DFT results

HgPb3Te4 in P1, #1, P1 configuration, 46% heteroatomic pairs by MGGAC -> calculated band gap 0.42 eV